DFT results

Mg3Hf3Zr(0001) surface in #176, film thickness 9.9 Å by N12 → density of states within about 0.2 eV of the Fermi level 1.017 states/eV per atom
UOs2(10-10) surface in #194, film thickness 4.7 Å by r²SCAN → density of states within about 0.2 eV of the Fermi level 1.601 states/eV per atom
Hf2CuGe(110) surface in #11, film thickness 9.0 Å by HSE06 → density of states within about 0.2 eV of the Fermi level 0.752 states/eV per atom
Fe2B (diiron boride) in #140, (100)-oriented surface, film thickness 7.5 Å by r²SCAN → density of states within about 0.2 eV of the Fermi level 0.495 states/eV per atom, spin polarisation near the Fermi level -51.61 %, largest spin moment on one atom 2.873 μB
PdIn4 in #125 by rMS-RPBEl → density of states within about 0.2 eV of the Fermi level 0.381 states/eV per atom
Ir2PtNiAl4(110) surface in #99, film thickness 10.4 Å by r²SCAN+rVV10 → density of states within about 0.2 eV of the Fermi level 0.454 states/eV per atom
IrRh2Zn(100) surface in #119, film thickness 7.6 Å by PBEsol → density of states within about 0.2 eV of the Fermi level 0.994 states/eV per atom
BaMgGa3, film with its surfaces parallel to the (100) planes, with a thickness of about 14 Å by PBEsol → density of states within about 0.2 eV of the Fermi level 0.456 states/eV per atom
Pt5Ge(110) surface in #12, film thickness 8.9 Å by r²SCAN → density of states within about 0.2 eV of the Fermi level 0.865 states/eV per atom
YZr5N6 in C2/m, (010) surface, 14.6 Å film by r²SCAN → density of states within about 0.2 eV of the Fermi level 0.319 states/eV per atom
Sr2P in R-3m, (11-20) surface, 8.8 Å film by optB88-vdW → density of states within about 0.2 eV of the Fermi level 0.300 states/eV per atom
theta-Al2Cu(101) surface in #140, film thickness 3.8 Å by PBEsol → density of states within about 0.2 eV of the Fermi level 0.548 states/eV per atom
YNiP2(100) surface in #119, film thickness 7.5 Å by r²SCAN+rVV10 → density of states within about 0.2 eV of the Fermi level 0.517 states/eV per atom
PdAuSb2, film with its surfaces parallel to the (10-10) planes, approx. thickness 15 Å, Bi instead of the outermost Sb by optB86b-vdW → density of states within about 0.2 eV of the Fermi level 0.459 states/eV per atom
RuRh3(0001) surface in #194, film thickness 4.3 Å by GAM (remark: doubtful) → density of states within about 0.2 eV of the Fermi level 2.046 states/eV per atom
Ti2TaNb8(100) surface in #12, film thickness 11.6 Å by HSE06 → density of states within about 0.2 eV of the Fermi level 1.003 states/eV per atom
Ca5Zn4Ga(101) surface in #123, film thickness 3.5 Å by vdW-DF (remark: doubtful) → density of states within about 0.2 eV of the Fermi level 0.947 states/eV per atom
MoCr4 in #87 by r²SCAN+rVV10 → density of states within about 0.2 eV of the Fermi level 0.659 states/eV per atom
Ca3In3Sn2(010) surface in #63, film thickness 11.6 Å by r²SCAN → density of states within about 0.2 eV of the Fermi level 0.387 states/eV per atom
MgPdGa(100) surface in #62, film thickness 5.8 Å by HSEsol → density of states within about 0.2 eV of the Fermi level 0.391 states/eV per atom
InSnBi(110) surface in #216, film thickness 10.3 Å by PBEsol → density of states within about 0.2 eV of the Fermi level 0.520 states/eV per atom
YbAl2Si2(11-20) surface in #164, film thickness 8.3 Å by PBEsol (remark: doubtful) → density of states within about 0.2 eV of the Fermi level 0.670 states/eV per atom
Zr2TiZn3, film with its surfaces parallel to the (101) planes, roughly 12 Å in thickness, corresponding to a {310} face of the cubic parent by HSEsol → density of states within about 0.2 eV of the Fermi level 0.666 states/eV per atom
BaSr2FeO5, film with its surfaces parallel to the (010) planes, slab thickness of about 12 Å, indexed in the ordered cell, O atoms nearest the surface replaced with S by PBEsol (remark: doubtful) → density of states within about 0.2 eV of the Fermi level 0.330 states/eV per atom, spin polarisation near the Fermi level -48.42 %
MgTiZn2(110) surface in #225, film thickness 4.5 Å by HSE06 → density of states within about 0.2 eV of the Fermi level 0.665 states/eV per atom
FePt3Ga in #15 by r²SCAN → density of states within about 0.2 eV of the Fermi level 0.410 states/eV per atom, spin polarisation near the Fermi level -24.78 %, largest spin moment on one atom 3.410 μB
Au7Ag2In2(110) surface in #12, film thickness 18.6 Å by HSE06 → density of states within about 0.2 eV of the Fermi level 0.248 states/eV per atom
Sc4FeCo3, film with its surfaces parallel to the (100) planes, approx. thickness: 9 Å, orientation: {110} (parent cubic basis), substitution: Ir for outermost Co by PBEsol → density of states within about 0.2 eV of the Fermi level 0.961 states/eV per atom, spin polarisation near the Fermi level -37.95 %, largest spin moment on one atom 2.034 μB
Ni3Sn-type La3Al(0001) surface, film thickness 5.4 Å by WC → density of states within about 0.2 eV of the Fermi level 1.330 states/eV per atom
NiCuSb2 in #164 by PBEsol → density of states within about 0.2 eV of the Fermi level 0.385 states/eV per atom, mean Fermi velocity 7.337 10⁵ m/s
ZrMoTe4 in #8, isolated sheet, N = 2 layers by r²SCAN (remark: doubtful: the average over energy may be far from the value at the Fermi level itself, and can even change the other way) → density of states within about 0.2 eV of the Fermi level 0.523 states/eV per atom
BaScIrO6 in #149 by r²SCAN+rVV10 → density of states within about 0.2 eV of the Fermi level 0.509 states/eV per atom, spin polarisation near the Fermi level 99.96 %, largest spin moment on one atom 0.908 μB